Calculated properties

[RPBE//rev-vdW-DF2] Ru(0001) surface step CH3CH2I(a) → C2H5(a) + I(a) (1.9 MeCp/nm² preadsorbed), 1.59 nm² cell (remark: any barrier to entering the layer is left out; further bonds break past the saddle): energy of the transition state relative to the gas-phase reactant = 0.11 eV
[rev-vdW-DF2] surface reaction CH3OH_ads → CH3O_ads + H_ads on Mo(110) with 8.0 × 10¹⁴ cm⁻² of preadsorbed O, 1.12 nm² cell (remark: this method missed its lab check on clean surfaces' barriers; any barrier to entering the layer is left out): energy of the transition state relative to the gas-phase reactant = -0.29 eV
[r2SCAN+rVV10//rev-vdW-DF2] surface reaction RhF6_ads → RhF5_ads + F_ads on Rh(111) with 23.8 × 10¹⁴ cm⁻² of preadsorbed B, 1.01 nm² cell (remark: the same calculation in rev-vdW-DF2 missed its lab check on clean surfaces' barriers; the layer has a lower arrangement that the search missed; the surface itself rearranges; counts from the reactant's rearranged layer; the slab's lower magnetic state isn't used): energy of the transition state relative to the gas-phase reactant = -7.65 eV
[optB88-vdW//rev-vdW-DF2] the reaction (CH3)2NNH2* → CH3N(CH2)NH2* + H* on Ir(111) precovered with 1.9 (Cp) per nm², 1.61 nm² cell (remark: the same calculation in rev-vdW-DF2 missed its lab check on clean surfaces' barriers; the layer has a lower arrangement that the search missed; any barrier to entering the layer is left out): energy of the transition state relative to the gas-phase reactant = -0.53 eV
[optB88-vdW//rev-vdW-DF2] Si3H8* dissociation to SiH3SiHSiH3* + H* on the Ru/Si termination of CsCl-type RuSi(110), O-precovered at 12.3 nm⁻², 0.97 nm² cell (remark: the same calculation in rev-vdW-DF2 missed its lab check on clean surfaces' barriers; the layer has a lower arrangement that the search missed; the barrier may be too high, as the path starts above the reactants' lowest state; the surface itself rearranges; counts from the reactant's rearranged layer; the top may be too high, as its layer is in a higher form than the reactant's; the search may have missed a lower arrangement of the layer; may include a further rebuilding of the surface; a lower path, on which other bonds change too, may exist; any barrier to entering the layer is left out): energy of the transition state relative to the gas-phase reactant = -0.01 eV
[rev-vdW-DF2] AlH(CH3)2* → AlH(CH3)* + CH3* on Cp-precovered (2.4 nm⁻²) Al/Ni-terminated NiAl(110), 1.64 nm² cell (remark: this method missed its lab check on clean surfaces' barriers; the search may have missed a lower arrangement of the layer; any barrier to entering the layer is left out): energy of the transition state relative to the gas-phase reactant = -1.11 eV
[r2SCAN+rVV10//rev-vdW-DF2] the reaction AlH3(N(CH3)3)* → AlH2(N(CH3)3)* + H* on Al-terminated Al3Ti(110) precovered with 7.1 Br per nm², 1.4 nm² cell (remark: the same calculation in rev-vdW-DF2 missed its lab check on clean surfaces' barriers; the layer has a lower arrangement that the search missed; the surface itself rearranges; the layer rearranges into a higher form than its reference, and a lower one may exist; the search may have missed a lower arrangement of the layer; may include a further rebuilding of the surface): energy of the transition state relative to the gas-phase reactant = -1.13 eV
[RPBE//rev-vdW-DF2] surface reaction SiH3CH3_ad → SiH2CH3_ad + H_ad on Si-terminated MoSi2(112) (tetragonal phase) in the presence of 5.6 coadsorbed I per nm², 1.24 nm² cell (remark: the barrier may be far too high, as the path may not begin at the reactant's lowest pose; the surface itself rearranges; the layer rearranges into a higher form than its reference, and a lower one may exist; the search may have missed a lower arrangement of the layer): energy of the transition state relative to the gas-phase reactant = 2.10 eV
[r2SCAN+rVV10//rev-vdW-DF2] the reaction SiH3CH3* → SiH2CH3* + H* on Si-terminated IrSi(011) (axes b < a < c) precovered with 4.4 PF3 per nm², 1.57 nm² cell (remark: the same calculation in rev-vdW-DF2 missed its lab check on clean surfaces' barriers; any barrier to entering the layer is left out): energy of the transition state relative to the gas-phase reactant = -0.23 eV
[r2SCAN+rVV10//rev-vdW-DF2] reaction Cu(P(CH3)3)(Cp)* → Cu(cyclo[CCHCHCHCH])(P(CH3)3)* + H* on Al-terminated θ-CuAl2(001) precovered with 6.6 CH3 per nm², 1.83 nm² cell (remark: the same calculation in rev-vdW-DF2 missed its lab check on clean surfaces' barriers; the layer rearranges into a higher form than its reference, and a lower one may exist): energy of the transition state relative to the gas-phase reactant = 0.59 eV
[r2SCAN+rVV10//rev-vdW-DF2] reaction PtF6* → PtF5* + F* on Si-terminated PtSi(011) (axes b < a < c) precovered with 5.1 F per nm², 1.58 nm² cell (remark: the same calculation in rev-vdW-DF2 missed its lab check on clean surfaces' barriers; the barrier may be too high, as the path starts above the reactants' lowest state; the surface itself rearranges; the layer rearranges into a higher form than its reference, and a lower one may exist; a lower path, on which other bonds change too, may exist; any barrier to entering the layer is left out; further bonds break past the saddle): energy of the transition state relative to the gas-phase reactant = -4.14 eV